Relaxed structures from a DFT study of the etch step (*N)SiF3 + HF(g) + H2O(g) → *NH + H2O(g) + SiF4(g) (HF breaking the last Si-N back bond, with H2O as the proton's relay; once the site has reacted with 2 HF; the site also has a dative bond) on β-Si3N4(0001) with 6.0 NH2 and 6.0 NH per nm²

They can include metastable forms and reference structures, such as a clean host or a free molecule. Learned potentials proposed many of the starting structures, and made any amorphous part.

A slab (F4H48N68OSi45), relaxed in r2SCAN+rVV10 with the first 60 atoms held:
166
Lattice="13.1581 0 0 -6.5791 11.3953 0 0 0 25" pbc="T T F"
H 10.91 0.98 6
H 6.86 1.36 6
H 1.97 1.46 6
H 4.33 4.77 6
H 0.28 5.16 6
H 8.55 5.26 6
H -2.25 8.57 6
H 6.86 8.96 6
H 1.97 9.06 6
H 4.55 1.87 6.36
H -0.66 2.73 6.36
H 9.27 3 6.36
H -2.03 5.66 6.36
H 5.92 6.52 6.36
H 2.69 6.8 6.36
H 4.55 9.46 6.36
H -0.66 10.32 6.36
H -3.89 10.6 6.36
N 8.77 0 7.2
Si 10.49 0.21 7.2
Si 7.73 1.38 7.2
Si 1.52 2.21 7.2
N -0.2 2.39 7.2
N 4.61 2.43 7.2
N 8.75 2.78 7.2
N 2.19 3.8 7.2
Si 3.91 4.01 7.2
Si 1.15 5.18 7.2
Si 8.1 6.01 7.2
N -1.97 6.22 7.2
N 6.38 6.19 7.2
N 2.17 6.58 7.2
N 8.768 7.6 7.2
Si -2.67 7.81 7.2
Si 7.73 8.98 7.2
Si 1.52 9.8 7.2
N -0.2 9.99 7.2
N 4.61 10.02 7.2
N -4.41 10.38 7.2
N 4.39 0 8.65
N 10.98 1.02 8.65
N 1.97 1.37 8.65
N 6.78 1.41 8.65
Si 5.06 1.59 8.65
Si -1.15 2.42 8.65
Si 9.25 3.59 8.65
N -2.19 3.8 8.65
N 4.41 4.82 8.65
N 0.2 5.2 8.65
N 8.55 5.17 8.65
Si -1.52 5.39 8.65
Si 5.43 6.22 8.65
Si 2.67 7.38 8.65
N 4.39 7.6 8.65
N -2.17 8.62 8.65
N 1.97 8.97 8.65
N 6.78 9 8.65
Si 5.06 9.19 8.65
Si -1.15 10.02 8.65
Si -3.91 11.18 8.65
N 8.769 0.005 10.131
Si 10.487 0.197 10.089
Si 7.733 1.397 10.105
Si 1.508 2.206 10.101
N -0.214 2.394 10.088
N 4.633 2.412 10.102
N 8.757 2.792 10.094
Si 3.928 3.995 10.122
Si 1.169 5.182 10.095
Si 8.086 6.006 10.106
N -1.947 6.222 10.096
N 6.356 6.184 10.097
N 2.178 6.595 10.103
N -4.383 7.594 10.117
Si -2.664 7.8 10.104
Si 7.741 8.98 10.1
Si 1.506 9.812 10.101
N -0.216 9.988 10.098
N 4.621 10.011 10.102
N -4.387 10.372 10.099
N 2.203 3.796 10.168
N 10.984 1.014 11.537
N 1.983 1.329 11.48
Si -1.165 2.428 11.535
Si 9.253 3.613 11.545
N 0.228 5.192 11.548
Si -1.498 5.382 11.547
N 6.798 1.418 11.568
Si 5.07 1.567 11.562
N -2.189 3.809 11.593
N 4.397 4.799 11.592
N 8.552 5.185 11.551
Si 5.414 6.208 11.562
Si 2.662 7.423 11.56
N -2.153 8.585 11.563
N 1.964 8.998 11.56
N 6.808 9.021 11.559
Si 5.092 9.189 11.568
Si -1.149 9.988 11.566
Si -3.903 11.172 11.567
N 4.382 7.606 11.664
N -2.182 11.368 11.669
H 2.171 1.958 12.258
N 4.509 2.421 12.927
N 8.787 2.721 12.921
N 6.451 6.248 12.902
Si 10.451 0.226 12.956
Si 7.727 1.394 13.033
N -0.235 2.491 12.951
Si 1.163 5.168 12.982
Si 8.13 6.009 13.03
N -1.961 6.234 12.954
N 2.12 6.584 12.957
Si -2.645 7.8 13.033
Si 7.739 8.926 13.027
Si 1.546 9.809 13.035
N -0.145 10.005 12.951
N 4.596 10.085 12.951
N -4.432 10.357 13.002
Si 3.971 4.033 13.105
N -4.341 7.589 13.129
N 8.772 0.017 13.199
H 0.338 1.705 13.212
N 2.273 3.952 13.488
H 2.9 6.502 13.611
H 6.089 6.877 13.616
H -3.642 10.241 13.643
H -0.503 10.667 13.638
H 4.166 1.811 13.661
H -0.771 2.85 13.734
H 9.347 3.008 13.724
H -2.172 5.587 13.709
H 4.233 9.454 13.664
N 6.737 1.341 14.44
N 4.601 4.904 14.44
N -2.241 8.712 14.439
N 6.745 8.765 14.426
N 2.137 9.016 14.448
H -5.433 11.28 14.35
N 11.028 1.025 14.509
N 0.298 4.993 14.54
H 5.583 5.118 14.489
N 8.4 5.211 14.524
H 6.056 2.071 14.592
H 10.946 2.102 14.609
H 7.855 4.363 14.622
H -0.633 4.553 14.589
H 1.872 8.057 14.613
H -1.269 8.907 14.627
H 12.025 0.778 14.685
F 10.952 3.601 14.707
H 9.338 4.983 14.839
H 6.261 9.579 14.771
O 0.533 0.221 15.04
Si 1.734 3.711 15.124
H 0.249 5.847 15.086
H 7.226 8.309 15.191
H 10.488 0.619 15.27
H 7.203 1.094 15.302
H -2.734 8.435 15.276
H 2.083 9.56 15.297
H 4.205 4.738 15.354
H 0.97 0.967 15.47
F 2.856 2.549 15.483
F 0.54 2.803 15.733
F 2.23 4.77 16.231

A slab (F3H45N68Si45), relaxed in r2SCAN+rVV10 with the first 60 atoms held:
161
Lattice="13.1581 0 0 -6.5791 11.3953 0 0 0 25" pbc="T T F"
H 10.91 0.98 6
H 6.86 1.36 6
H 1.97 1.46 6
H 4.33 4.77 6
H 0.28 5.16 6
H 8.55 5.26 6
H -2.25 8.57 6
H 6.86 8.96 6
H 1.97 9.06 6
H 4.55 1.87 6.36
H -0.66 2.73 6.36
H 9.27 3 6.36
H -2.03 5.66 6.36
H 5.92 6.52 6.36
H 2.69 6.8 6.36
H 4.55 9.46 6.36
H -0.66 10.32 6.36
H -3.89 10.6 6.36
N 8.77 0 7.2
Si 10.49 0.21 7.2
Si 7.73 1.38 7.2
Si 1.52 2.21 7.2
N -0.2 2.39 7.2
N 4.61 2.43 7.2
N 8.75 2.78 7.2
N 2.19 3.8 7.2
Si 3.91 4.01 7.2
Si 1.15 5.18 7.2
Si 8.1 6.01 7.2
N -1.97 6.22 7.2
N 6.38 6.19 7.2
N 2.17 6.58 7.2
N 8.768 7.6 7.2
Si -2.67 7.81 7.2
Si 7.73 8.98 7.2
Si 1.52 9.8 7.2
N -0.2 9.99 7.2
N 4.61 10.02 7.2
N -4.41 10.38 7.2
N 4.39 0 8.65
N 10.98 1.02 8.65
N 1.97 1.37 8.65
N 6.78 1.41 8.65
Si 5.06 1.59 8.65
Si -1.15 2.42 8.65
Si 9.25 3.59 8.65
N -2.19 3.8 8.65
N 4.41 4.82 8.65
N 0.2 5.2 8.65
N 8.55 5.17 8.65
Si -1.52 5.39 8.65
Si 5.43 6.22 8.65
Si 2.67 7.38 8.65
N 4.39 7.6 8.65
N -2.17 8.62 8.65
N 1.97 8.97 8.65
N 6.78 9 8.65
Si 5.06 9.19 8.65
Si -1.15 10.02 8.65
Si -3.91 11.18 8.65
N 8.769 0.005 10.124
Si 10.488 0.198 10.101
Si 7.737 1.396 10.103
Si 1.509 2.213 10.095
N -0.218 2.399 10.094
N 4.635 2.417 10.098
N 8.76 2.798 10.099
Si 3.928 3.997 10.12
Si 1.165 5.185 10.093
Si 8.085 6.006 10.102
N -1.949 6.214 10.1
N 6.357 6.182 10.099
N 2.176 6.595 10.102
N -4.383 7.593 10.127
Si -2.662 7.799 10.106
Si 7.739 8.981 10.104
Si 1.508 9.812 10.099
N -0.214 9.985 10.094
N 4.619 10.01 10.098
N -4.39 10.373 10.095
N 2.203 3.804 10.165
N 2.017 1.348 11.462
Si -1.17 2.406 11.544
N 0.224 5.189 11.549
N 10.974 1.005 11.554
N 6.797 1.423 11.558
Si 5.075 1.57 11.553
Si 9.247 3.607 11.559
N 4.405 4.796 11.593
N 8.551 5.185 11.554
Si -1.502 5.387 11.562
Si 5.417 6.208 11.565
Si 2.661 7.419 11.559
N -2.157 8.594 11.558
N 1.963 8.991 11.555
N 6.805 9.018 11.562
Si 5.086 9.185 11.56
Si -1.146 9.993 11.561
Si -3.893 11.179 11.554
N -2.19 3.802 11.662
N 4.381 7.597 11.659
N -2.173 11.374 11.656
H 2.246 1.976 12.228
N -0.195 2.433 12.943
N 4.528 2.419 12.926
N 8.746 2.734 12.941
N 6.459 6.255 12.91
N -0.143 9.997 12.944
N 4.584 10.06 12.94
Si 10.476 0.224 13.022
Si 7.717 1.368 13.024
H 0.448 1.656 13.042
Si 1.178 5.148 12.971
Si 8.143 6.036 13.009
N -1.978 6.256 12.957
N 2.123 6.568 12.955
Si -2.651 7.836 13.036
Si 7.737 8.982 13.033
Si 1.55 9.812 13.026
N -4.431 10.376 12.964
Si 3.981 4.025 13.1
N 8.772 0.012 13.177
N -4.357 7.621 13.179
N 2.282 3.926 13.466
H 9.482 2.73 13.643
H -2.428 5.642 13.636
H 2.9 6.5 13.614
H 6.096 6.888 13.621
H 4.198 9.43 13.641
H -0.504 10.652 13.635
H 4.185 1.807 13.658
H -3.729 10.398 13.7
H -0.775 2.487 13.768
N 6.722 1.297 14.431
H -0.655 4.551 14.422
N 4.592 4.903 14.444
N 8.695 5.197 14.42
N -2.219 8.732 14.443
N 6.738 8.876 14.44
N 2.136 9.009 14.437
N 10.905 1.071 14.481
N 0.281 4.927 14.506
H 5.583 5.074 14.502
H 6.061 2.038 14.609
H 8.345 4.261 14.57
H 1.842 8.065 14.628
H -1.243 8.906 14.624
H 6.101 9.642 14.605
H 11.846 1.005 14.845
Si 1.726 3.563 15.07
H 0.218 5.756 15.088
H 10.254 0.89 15.233
H 7.184 1.005 15.28
H 4.192 4.698 15.349
H 8.649 5.742 15.271
H -2.713 8.469 15.284
H 7.248 8.653 15.284
H 2.159 9.57 15.276
F 2.892 2.461 15.419
F 0.53 2.611 15.581
F 2.138 4.602 16.234

A slab (F4H48N68OSi45), relaxed in r2SCAN+rVV10 with the first 60 atoms held:
166
Lattice="13.1581 0 0 -6.5791 11.3953 0 0 0 25" pbc="T T F"
H 10.91 0.98 6
H 6.86 1.36 6
H 1.97 1.46 6
H 4.33 4.77 6
H 0.28 5.16 6
H 8.55 5.26 6
H -2.25 8.57 6
H 6.86 8.96 6
H 1.97 9.06 6
H 4.55 1.87 6.36
H -0.66 2.73 6.36
H 9.27 3 6.36
H -2.03 5.66 6.36
H 5.92 6.52 6.36
H 2.69 6.8 6.36
H 4.55 9.46 6.36
H -0.66 10.32 6.36
H -3.89 10.6 6.36
N 8.77 0 7.2
Si 10.49 0.21 7.2
Si 7.73 1.38 7.2
Si 1.52 2.21 7.2
N -0.2 2.39 7.2
N 4.61 2.43 7.2
N 8.75 2.78 7.2
N 2.19 3.8 7.2
Si 3.91 4.01 7.2
Si 1.15 5.18 7.2
Si 8.1 6.01 7.2
N -1.97 6.22 7.2
N 6.38 6.19 7.2
N 2.17 6.58 7.2
N 8.768 7.6 7.2
Si -2.67 7.81 7.2
Si 7.73 8.98 7.2
Si 1.52 9.8 7.2
N -0.2 9.99 7.2
N 4.61 10.02 7.2
N -4.41 10.38 7.2
N 4.39 0 8.65
N 10.98 1.02 8.65
N 1.97 1.37 8.65
N 6.78 1.41 8.65
Si 5.06 1.59 8.65
Si -1.15 2.42 8.65
Si 9.25 3.59 8.65
N -2.19 3.8 8.65
N 4.41 4.82 8.65
N 0.2 5.2 8.65
N 8.55 5.17 8.65
Si -1.52 5.39 8.65
Si 5.43 6.22 8.65
Si 2.67 7.38 8.65
N 4.39 7.6 8.65
N -2.17 8.62 8.65
N 1.97 8.97 8.65
N 6.78 9 8.65
Si 5.06 9.19 8.65
Si -1.15 10.02 8.65
Si -3.91 11.18 8.65
N 8.767 0.002 10.126
Si 10.482 0.193 10.081
Si 7.734 1.396 10.105
Si 1.512 2.212 10.095
N -0.214 2.392 10.087
N 4.638 2.416 10.099
N 8.76 2.795 10.099
Si 3.929 3.996 10.12
Si 1.166 5.183 10.098
Si 8.087 6.007 10.108
N -1.946 6.219 10.1
N 6.356 6.186 10.097
N 2.174 6.598 10.105
N -4.384 7.595 10.12
Si -2.663 7.801 10.107
Si 7.74 8.981 10.104
Si 1.503 9.808 10.102
N -0.217 9.984 10.099
N 4.618 10.009 10.101
N -4.391 10.374 10.096
N 2.204 3.802 10.162
N 10.974 1.014 11.525
N 2.016 1.346 11.463
Si -1.167 2.421 11.531
N 6.8 1.414 11.564
Si 5.075 1.567 11.556
Si 9.253 3.616 11.553
N -2.184 3.807 11.622
N 4.401 4.8 11.589
N 0.23 5.182 11.557
N 8.553 5.191 11.559
Si -1.497 5.386 11.557
Si 5.413 6.212 11.561
Si 2.655 7.417 11.566
N -2.156 8.588 11.564
N 1.958 8.994 11.564
N 6.804 9.022 11.563
Si 5.09 9.186 11.565
Si -1.152 9.99 11.568
Si -3.897 11.176 11.559
N 4.376 7.605 11.666
N -2.178 11.372 11.66
H 2.244 1.978 12.227
Si 10.436 0.217 12.931
N -0.213 2.41 12.926
N 4.53 2.421 12.926
N 8.783 2.718 12.922
N 6.444 6.255 12.905
Si 7.716 1.394 13.037
Si 1.169 5.147 12.993
Si 8.124 6.029 13.034
N -1.967 6.251 12.954
N 2.12 6.568 12.966
Si -2.654 7.821 13.041
Si 7.742 8.967 13.035
Si 1.535 9.811 13.035
N -0.152 10.006 12.956
N 4.587 10.08 12.954
N -4.444 10.376 12.971
H 0.466 1.682 13.086
Si 3.983 4.029 13.098
N -4.353 7.61 13.147
N 8.767 0.017 13.186
N 2.283 3.922 13.466
H 2.904 6.488 13.616
H 6.086 6.89 13.616
H 4.16 9.449 13.635
H 4.178 1.814 13.658
H -2.161 5.619 13.725
H -3.744 10.398 13.709
H -0.509 10.658 13.653
H -0.617 2.78 13.768
H 9.279 3.034 13.75
N 4.583 4.916 14.441
N 6.75 8.827 14.437
N 2.142 9.022 14.448
N 11.015 1.036 14.485
N 6.748 1.344 14.457
H 10.965 2.103 14.534
N 0.301 4.919 14.543
H 5.565 5.133 14.494
N 8.391 5.232 14.531
N -2.233 8.707 14.454
H 6.042 2.061 14.554
H 7.877 4.366 14.642
H -0.645 4.519 14.587
H 1.871 8.065 14.612
H 11.985 0.808 14.691
H -1.262 8.888 14.653
H 6.123 9.572 14.688
F 10.921 3.618 14.84
H 9.333 5.058 14.863
Si 1.764 3.578 15.087
H 0.29 5.747 15.13
H 7.201 8.425 15.247
H 10.433 0.733 15.269
H 7.315 1.308 15.298
H 4.205 4.69 15.35
H -2.746 8.452 15.286
H 2.063 9.573 15.292
F 2.96 2.504 15.432
F 0.593 2.568 15.543
H 9.894 2.937 15.998
F 2.157 4.602 16.269
O 9.283 2.272 16.392
H 9.074 2.596 17.271

A slab (F4H48N68OSi45), relaxed in r2SCAN+rVV10 with the first 60 atoms held:
166
Lattice="13.1581 0 0 -6.5791 11.3953 0 0 0 25" pbc="T T F"
H 10.91 0.98 6
H 6.86 1.36 6
H 1.97 1.46 6
H 4.33 4.77 6
H 0.28 5.16 6
H 8.55 5.26 6
H -2.25 8.57 6
H 6.86 8.96 6
H 1.97 9.06 6
H 4.55 1.87 6.36
H -0.66 2.73 6.36
H 9.27 3 6.36
H -2.03 5.66 6.36
H 5.92 6.52 6.36
H 2.69 6.8 6.36
H 4.55 9.46 6.36
H -0.66 10.32 6.36
H -3.89 10.6 6.36
N 8.77 0 7.2
Si 10.49 0.21 7.2
Si 7.73 1.38 7.2
Si 1.52 2.21 7.2
N -0.2 2.39 7.2
N 4.61 2.43 7.2
N 8.75 2.78 7.2
N 2.19 3.8 7.2
Si 3.91 4.01 7.2
Si 1.15 5.18 7.2
Si 8.1 6.01 7.2
N -1.97 6.22 7.2
N 6.38 6.19 7.2
N 2.17 6.58 7.2
N 8.768 7.6 7.2
Si -2.67 7.81 7.2
Si 7.73 8.98 7.2
Si 1.52 9.8 7.2
N -0.2 9.99 7.2
N 4.61 10.02 7.2
N -4.41 10.38 7.2
N 4.39 0 8.65
N 10.98 1.02 8.65
N 1.97 1.37 8.65
N 6.78 1.41 8.65
Si 5.06 1.59 8.65
Si -1.15 2.42 8.65
Si 9.25 3.59 8.65
N -2.19 3.8 8.65
N 4.41 4.82 8.65
N 0.2 5.2 8.65
N 8.55 5.17 8.65
Si -1.52 5.39 8.65
Si 5.43 6.22 8.65
Si 2.67 7.38 8.65
N 4.39 7.6 8.65
N -2.17 8.62 8.65
N 1.97 8.97 8.65
N 6.78 9 8.65
Si 5.06 9.19 8.65
Si -1.15 10.02 8.65
Si -3.91 11.18 8.65
N 8.766 0.01 10.13
Si 10.483 0.201 10.09
Si 7.731 1.402 10.108
Si 1.513 2.206 10.09
N -0.209 2.397 10.077
N 4.641 2.417 10.102
N 8.76 2.796 10.097
Si 3.929 3.997 10.121
Si 1.169 5.179 10.098
Si 8.086 6.002 10.108
N -1.943 6.221 10.099
N 6.353 6.181 10.101
N 2.171 6.601 10.111
N 8.774 7.591 10.117
Si -2.665 7.8 10.105
Si 7.739 8.975 10.101
Si 1.508 9.817 10.1
N -0.213 9.984 10.097
N 4.619 10.014 10.103
N -4.382 10.361 10.094
N 2.205 3.796 10.166
N 2.048 1.327 11.439
N 10.972 1.021 11.534
Si -1.159 2.413 11.532
N 6.796 1.426 11.572
Si 5.069 1.568 11.563
Si 9.261 3.611 11.551
N -2.173 3.8 11.602
N 4.38 4.808 11.595
N 0.227 5.163 11.561
N 8.56 5.186 11.554
Si -1.504 5.38 11.553
Si 5.41 6.214 11.567
Si 2.662 7.437 11.564
N -2.153 8.586 11.563
N 1.971 9.011 11.562
N 6.806 9.026 11.559
Si 5.09 9.204 11.575
Si -1.139 9.982 11.569
Si -3.884 11.157 11.555
N 4.381 7.615 11.673
N -2.168 11.362 11.673
H 2.29 1.935 12.214
H 0.211 1.26 12.882
N -0.197 2.19 12.921
N 4.475 2.426 12.92
N 8.785 2.728 12.927
N 6.448 6.252 12.906
Si 10.45 0.257 12.972
Si 7.725 1.403 13.039
H 0.608 2.798 13.001
Si 1.141 5.225 13.004
Si 8.131 6.014 13.033
N -1.963 6.238 12.955
N 2.106 6.62 12.976
Si -2.649 7.804 13.034
Si 7.739 8.94 13.029
Si 1.554 9.818 13.043
N -0.137 9.995 12.956
N 4.606 10.115 12.959
N -4.443 10.374 12.996
Si 3.933 4.037 13.1
N -4.346 7.599 13.12
N 8.771 0.028 13.206
N 2.216 3.959 13.487
H 2.879 6.542 13.64
H 6.103 6.911 13.604
H -0.506 10.647 13.645
H 4.173 1.814 13.67
H 9.335 3.029 13.733
H -2.164 5.586 13.713
H 4.261 9.485 13.682
H -3.669 10.283 13.659
N 6.725 1.354 14.439
N 4.555 4.926 14.425
H 5.53 5.18 14.421
N -2.244 8.712 14.441
N 6.746 8.773 14.426
N 11.016 1.132 14.482
H 11.02 2.225 14.496
H -0.675 4.381 14.471
N 0.218 4.928 14.507
N 8.402 5.226 14.529
N 2.15 9.039 14.462
H 6.059 2.097 14.596
H -1.273 8.897 14.638
H -5.498 11.307 14.556
H 11.988 0.85 14.713
F 10.9 3.705 14.674
H 7.812 4.412 14.653
H 1.862 8.098 14.676
H 9.339 4.94 14.809
H 6.255 9.58 14.78
H 0.018 5.743 15.078
Si 1.706 3.777 15.16
H 7.225 8.311 15.189
O 0.471 0.167 15.271
H 10.425 0.835 15.257
H 7.179 1.089 15.301
H -2.746 8.438 15.275
H 2.155 9.614 15.291
H 4.224 4.706 15.352
F 2.911 2.718 15.548
H 0.785 1.022 15.596
F 0.583 2.817 15.817
F 2.148 4.923 16.198
